acetic acid-induced W–O scission in WO2(OH)-OWO2OH (a cluster mimicking WO3) in aqueous medium, extra explicit H2O: 3, etchant: 1 mol/L, path: alternative to lowest found, mechanism: metal binds incoming group first / ωB97M-V/SMD//B3LYP-D4 (remark: this method missed its lab check; the metal has fewer neighbors than in many solids, so may react far more easily than its film; the metal may hold too few waters; ωB97M-V's barriers on metals are below measured ones; forms with a further bridge, which can be much lower, were left out) / activation free energy at 25 °C (largest rise from the reactants or any earlier minimum): 46.2 kJ mol⁻¹
cubic RuTi (Pm-3m), Li_Ti, chemical-potential range limited by precipitation of the pure elements or by vacancies forming spontaneously, without other compounds as competing phases / r2SCAN (remark: not checked against measurements; may not be converged with the cell's size) / heat of solution of bulk lithium at the Ru-rich limit: 0.01 eV / heat of solution of bulk lithium at the Ti-rich limit: 1.71 eV
hexagonal niobium disilicide (NbSi2) (P6222), tin diffusion by exchange with a vacancy, substitutional on the Si site, paired with V_Si / PBEsol on r2SCAN geometries (remark: not checked against measurements) / solute–vacancy binding energy (positive = attractive): 0.41 eV
adsorbate-free Al(111), C atom (in C6H7; bonded to 3 H and C) of reacted Pt(MeCp)Me3 (split into C3H9Pt (on Al) and C6H7 (on Al)), surface coverage 0.91 nm⁻² / RPBE ΔSCF on r2SCAN+rVV10 geometries (remark: not checked against measurements; other products may be lower; the hole is probably overscreened in this small cell; a charge-transfer final state, so the main line may lie higher) / core-level C 1s binding-energy shift (relative to C bonded to 3 H and C in gaseous Pt(MeCp)Me3, after adding the adsorbate-free surface's work function): -1.20 eV
anatase TiO2 co-doped with 1 Gd on Ti and 1 F on O sites per 16 formula units, lowest-energy arrangement found, σ = 0, space group Pm, anatase reference axes with a ≤ b, monodomain at 0 K, constant strain / PBEsol (remark: the same calculation in r2SCAN+rVV10 missed its lab check; functionals give different space groups; the cell is polar, so this may be a frozen ferroelectric's response) / average total (electronic + ionic) dielectric constant: 51.3 / static dielectric constant along a: 57.2 / static κ along the b axis: 68.4 / static permittivity parallel to the c axis: 28.2
rutile tin dioxide, S_O, charge +1, spin 1/2, about C2v symmetry, nucleus: Sn with 6 O at 2.04 to 2.08 Å, 4.85 Å from the atom with the most spin, mean of 4 alike / PBEsol on HSE06 geometries (remark: this charge is never the stable one) / ∫(ρ↑ − ρ↓) dV over the atom's Voronoi cell: 0.000 electrons
indium gallium oxide (amorphous, 1 In per 2 Ga), Ga atom (bonded to 5 O; 3.82 Å from the defect) at interstitial H (charge -1; as H on metal; nearest metals In at 1.8 Å, Ga at 1.9 Å, Ga at 2.6 Å, In at 2.7 Å and Ga at 3.2 Å) / LAK on r2SCAN geometries (remark: such values missed their lab check; a learned potential made the glass; usually not the lowest form at this charge) / NQCC C_Q for Ga-71: 24.4 MHz
single O atom bound to the Ir(211) slab already carrying 1.6 C2H5C5H4 fragments per nm², slab cell with a surface area of 1.82 nm² / r2SCAN+rVV10//rev-vdW-DF2 (remark: the same calculation in rev-vdW-DF2 missed its lab check on clean surfaces) / formation energy ΔE_f with respect to gaseous H2O and H2: -0.26 eV